Simulation summary

| compound | space group | system | method | remark | result |
|---|---|---|---|---|---|
| H_i in a-Sn-Zn-O (Sn:Zn = 1:2) | - | 154-atom model no. 1 | r²SCAN + transition-state theory | a learned potential made the glass; the activation energy is too high, to judge by measurements on In-Ga-Zn oxides | log10(D [cm²/s]) (q = +1, T = 100 °C) -17.9; log10(D [cm²/s]) (q = +1, T = 200 °C) -14.8; log10(D [cm²/s]) (q = +1, T = 300 °C) -12.7; log10(D [cm²/s]) (q = +1, T = 400 °C) -11.3 |
| chlorinated α-Al2O3(0001) (5.1 terminal Cl/nm², 5.1 bridging OH/nm²) | - | surface O atom (bonded to 3 Al, and to Ti of the adsorbate; 2.6 Å below the adsorbate-free surface's top heavy atom; one of 3 alike) beside the adsorbed product of the step O-H* + Ti(OiPr)4 → O-Ti(OiPr)3* + iPrOH, at a coverage of 0.73/nm² | r²SCAN on r²SCAN+rVV10 geometries | the product may have lower forms | Q_Bader of O (ground state) -1.61 e; O Bader charge (core-hole state, incl. hole charge) -0.94 e; highest minus lowest initial-state O 1s core-level shift (CLS) among like atoms 0.44 eV |
| amorphous In-Ga-Zn oxide (In:Ga:Zn = 2:1:3) | - | O atom (bonded to 2 In, 1 Ga and 1 Zn; 2.81 Å from the defect) at an O vacancy with one H 3.6 Å away (charge -1; as H on metal; the missing O was bonded to 1 In, 2 Ga and 1 Zn; the metals nearest to the vacant site are Ga at 1.3 Å, In at 1.7 Å, Zn at 2.7 Å, Ga at 3.1 Å and Zn at 3.3 Å) | r2SCAN | such values missed their lab check; a learned potential made the glass; metals trap two of the electrons, and in HSE06 such forms are almost never as stable as charge +1 | nuclear quadrupole coupling constant C_Q of ¹⁷O 2.56 MHz; η (EFG) 0.66 |
| Ni | Fm-3m, cubic | step kink (step edge ∥ [011]) on the (100) surface, calculated on vicinal (11 -2 1) with 9.0 Å wide terraces and a kink–kink distance of 7.3 Å, no reconstruction | PBEsol | the same calculation in r2SCAN+rVV10 missed its lab check | average thermal kink spacing estimated at 25 °C for non-interacting kinks 210 nm |
| rutile TiO2 | P4_2/mnm, tetragonal | Tc_{Ti}, M_tot = 3 μ_B at q = -2, M_tot = 4 μ_B at q = -3 | DD-r²SCAN | depends on the cell's size; such values missed their lab check | effective phonon energy ħΩ in charge state -2, along the -2/-3 configuration coordinate 38 meV; lattice relaxation energy in charge state -3, starting from the relaxed structure of charge state -2 0.40 eV; Huang–Rhys factor for lattice relaxation after the charge-state change -2 → -3, evaluated in charge state -3 7.2; effective phonon energy ħΩ in charge state -3, along the -2/-3 configuration coordinate 33 meV |
| (0001)-oriented hexagonal La2O3 with a hydroxylated surface carrying 10.0 OH sites per nm² | - | surface O atom (bonded to 2 La, and to Si of the adsorbate; accepting an H bond from O; level with the adsorbate-free surface's top heavy atom) beside the adsorbed product of the step O-H* + SiH3(NiPr2) → O-SiH3* + HNiPr2, at a coverage of 0.83/nm² | PBEsol ΔSCF on r²SCAN+rVV10 geometries | its lab check passed, but had no case like this; one of several forms of this termination; the surface is metastable, as it has a lower form; the product may have lower forms; a little less sure, as it converged slowly | EB(O 1s) (adsorbate-free surface E_vac = 0, calibrated to one experimental line) 534.27 eV |
| amorphous InGaZnO_x (In/Ga/Zn molar ratio 5/1/6) | - | In atom (bonded to 6 O; to 5 O without the defect; 3.78 Å from the defect) at an O vacancy with one H 2.5 Å away (charge -1; as H on metal; the missing O was bonded to 3 In; the metals nearest to the vacant site are In at 1.9 Å, In at 2.2 Å, In at 2.4 Å, In at 2.5 Å and Ga at 3.6 Å) | r2SCAN | such values missed their lab check, which had only other elements; a learned potential made the glass; it may ionize in a larger cell; metals trap two of the electrons, and in HSE06 such forms are almost never as stable as charge +1; includes a lasting rearrangement of the glass | C_Q(¹¹⁵In) -125 MHz; η (EFG) 0.86 |
| beta-Si3N4 | P6_3/m, hexagonal | vanadium replacing silicon, charge -1, spin 1, about Cs symmetry, nucleus: Si with 4 N at 1.68 to 1.75 Å, 2.95 Å from the atom with the most spin | HSE06 | the isotropic part lacks core polarization | ²⁹Si isotropic hyperfine coupling constant -12.2 MHz; axial spin-dipolar term b of the ²⁹Si A-tensor (A∥ = a_iso + 2b) -0.79 MHz |
| zinc-blende SiGe | F-43m | Mn on Si's site, an ordered alloy, charge 0, spin 3/2, about C3v symmetry, nucleus: Si with 4 Ge at 2.40 Å, 7.84 Å from the atom with the most spin, mean of 6 alike | r²SCAN on HSE06 geometries | may be spin-contaminated; sensitive to the k-mesh; the isotropic part lacks core polarization | ²⁹Si isotropic hyperfine coupling constant 1.44 MHz; axial spin-dipolar term b of the ²⁹Si A-tensor (A∥ = a_iso + 2b) 0.53 MHz |
| (110)-cut slab of B1-ZnO (Fm-3m) with 10 cationic layers and vacuum on both sides | - | cell: 2×2, cell area: 51 Å², H2O uptake: 3 per face per cell | PBEsol on r²SCAN+rVV10 geometries | the same calculation in r2SCAN+rVV10 missed its lab check | γ_surf (mean of both faces, relative to the crystal and free H2O at 0 K) -0.04 J/m^2; E_ads per H2O on the clean slab (negative if exothermic) -1.756 eV |
| interstitial C atom diffusing along the (110) twin boundary of MnP-prototype NiSi | - | - | r2SCAN | not checked against measurements | migration barrier Em, [001] direction 1.42 eV; migration barrier Em, [1-10] direction 1.42 eV; migration barrier along the easiest direction, referenced to bulk 0.40 eV; migration barrier in the easiest direction minus the bulk's, plus the segregation energy -0.34 eV |
| α-quartz SiO2(10-10) with 7.6 vicinal silanols per nm², after adsorbing 4.6 HF per nm² | - | reaction HF(g) → HF(surface, split or whole), A = 1.31 nm² per surface cell | r²SCAN+rVV10 | not checked against measurements | avg. reaction energy, zero to current coverage -0.85 eV; average ΔE of reaction over the coverage range from 3.1 per nm² to the present coverage -0.84 eV |
| chlorine-passivated Si(100)-2×1 surface with one chlorine atom on each dimer atom | - | etch step (*Si)2(*SiCl)SnCl + Cl2(g) → (*Si)2SnCl2 + *SiCl2 (Cl2 breaking the Sn-Si dimer bond; Sn in place of the reacting Si atom), 1.18 nm² slab model | r²SCAN+rVV10 | this method missed its lab check on barriers; a lower path may exist; a spin crossing wasn't calculated; a state is metallic, and so sensitive to the k-mesh; its electronic state is in doubt; other bonds change too; the product isn't quite the equation's | ΔE‡_rev 2.45 eV |
| β-Ga2O3 | C2/m | Sr on Ga's site, charge +2, spin 3/2, on the Ga site with 6 O at a mean 2.00 Å, about Cs symmetry, nucleus: Ga with 4 O at 1.81 to 1.87 Å, 3.89 Å from the atom with the most spin, mean of 2 alike | DD-PBE0 on HSE06 geometries | a lower, rearranged state exists; a state with opposed spins is lower; the ground state is unsure; the sign means little, as η is near 1 | ⁶⁹Ga quadrupole coupling constant -31.2 MHz |
| amorphous gallium zinc oxide with an atomic Ga:Zn ratio of 1:2 | - | Zn atom (bonded to 4 O; 3.84 Å from the defect) at interstitial H (charge +1; as a hydroxyl; nearest metals Zn at 2.4 Å, Zn at 2.5 Å, Zn at 2.6 Å, Zn at 3.2 Å and Zn at 3.2 Å) | LAK on r²SCAN geometries | such values missed their lab check; a learned potential made the glass | C_Q(⁶⁷Zn) 33.2 MHz |
| aqueous [Ce(C4H5NO4)(H2O)6]⁺ | - | tricapped trigonal prismatic, doublet, ligand bound by 1 amine N and 2 carboxyl O; ligand, in any protonation state: iminodiacetate | B3LYP-D4/C-PCM with no outer waters | a structure keeps a stray imaginary mode | highest ν_harm 3846 cm⁻¹ |
| a-Na2Si2O5 | - | one H2O molecule, most stable location in one simulation box, center-to-nearest-atom distance in undisturbed glass: 1.88 Å, shortest contact: H···O 1.55 Å | PBE0-D3(BJ) on r²SCAN+rVV10 geometries | not checked against measurements; a learned potential made the glass; bonds of the glass change; for the intact gas, which may also react with the glass | incorporation energy relative to the isolated gas species (negative if bound) -1.25 eV |
| NH2 adsorbed on GaN(10-10), with one NH2 on each top Ga and one H on each top N | - | molecular adsorption, coverage 1.01 nm⁻² | r²SCAN+rVV10 | - | shortest H-bond distance r(H···N), surface-donated 2.12 Å; largest adsorption-induced change in N-H bond length -0.003 Å |
| Zr atom at the [1-100]-axis symmetric tilt grain boundary on the (11-21) plane of hcp Ru | - | one solute per 0.84 nm² of boundary area | r2SCAN | this method missed its lab check | lowest segregation energy, referenced to a substitutional site in bulk Ru (negative values favour segregation) -0.54 eV |
| GaP (F-43m) with O on 3.12% of the P sites (7.7×10²⁰ cm⁻³) | - | periodic array of neutral dopants, at the undoped r2SCAN lattice, no spin-orbit coupling | LAK on r²SCAN geometries | not checked against measurements | VBM shift upon doping, with host-core alignment -0.071 eV; spectral weight retained by the valence band edge 94 %; O character at the top of the valence band 1.0 %; dopant-induced CB edge shift (host-core reference) 0.050 eV; spectral weight retained by the conduction band edge 93 %; O-projected weight of the conduction-band edge 0.2 % |
| adsorbate-free monoclinic WO3(001) surface | - | ordered monolayer of the phosphonic acid C6H6F9O3P (R-PO(OH)2 → RPO3H* + H*, R = 1H,1H,2H,2H-perfluorohexyl, H* on a surface anion), 1.84 molecules/nm², 1 per cell | rev-vdW-DF2 | this kind of calculation missed its lab check; protons moved, so the layer isn't quite the equation's product | ML thickness (top atom of uncoated substrate to top atom of film, leaving out H) 5.0 Å |
| reaction Ti(N(CH3)2)2Cl2* → Ti(N(CH3)2)2Cl* + Cl* on Al-terminated Al3Ti(110) precovered with 7.1 CH3 per nm² | - | lateral cell area: 1.4 nm² | r²SCAN+rVV10//rev-vdW-DF2 | the same calculation in rev-vdW-DF2 missed its lab check on clean surfaces' barriers; an adsorbed state may be short-lived; the layer has a lower arrangement that the search missed; the layer rearranges into a higher form than its reference, and a lower one may exist; the search may have missed a lower arrangement of the layer; the layer is metastable; only an estimate, as no saddle converged | barrier height from the adsorbed reactant to the transition state 0.61 eV |
| reactant complex (RC) of the protolysis PtCl2(CO)2(g) + CH3SH(g) → Pt(CH3S)Cl(CO)2(g) + HCl(g) | - | multiplicity: singlet | PW6B95-D3(BJ)//ωB97X-D3(BJ) | not checked against measurements | ΔH(298 K) relative to separated reactants -22.2 kJ mol⁻¹ |
| Zr | P63/mmc | Hf migration by the vacancy mechanism, on Zr's site, paired with a vacancy of Zr | r2SCAN | - | magnetic moment of the hafnium atom in the minimum-energy configuration 0 μ_B; defect-induced volume change upon relaxation, lowest-energy state -11.1 Å^3; d_min(Hf-Zr) in the lowest-energy configuration 3.15 Å |